HSE06@PBE predicts that a freestanding sheet of InBr has an ionization potential of 5.41 eV.
PW91 gives the (11-20) surface of InAlAsSb (R3m) (8.7 Å film) (remark: doubtful: it includes the strain energy of another functional's geometry) a surface energy of 0.38 J/m².
PBE+D3(BJ) predicts that the AlGaInAs3 (11-20) surface (P3m1) (film 8.3 angstroms in thickness) (remark: doubtful: it includes the strain energy of another functional's geometry) has a surface energy of 0.74 J/m².
r2SCAN+SOC gives the Hg2K (100) surface (Imma) (film 10.2 angstroms in thickness) a density of states within about 0.2 eV of the Fermi level of 0.504 states/eV per atom.
rSCAN gives a neutral H interstitial in NbO2 (I4_1/a) (24-atom host supercell, O-rich regime) (remark: doubtful: it includes the strain energy of another functional's geometry) a formation energy of 1.04 eV.
HSE03 gives a (110) film of CuZnO2 (about 8 Å thick ({110} on the underlying tetragonal axes), with Pb for the outermost Cu) a calculated band gap of 1.55 eV.
PBEsol predicts that Si3GeCSn (P1) has a mean distance from C to its 4 nearest neighbours of 2.011 Å.
RPBE predicts that the Al2CoRu (001) surface (P2_1) (film 4.7 angstroms in thickness) (remark: doubtful: it includes the strain energy of another functional's geometry) has a surface energy of 1.78 J/m².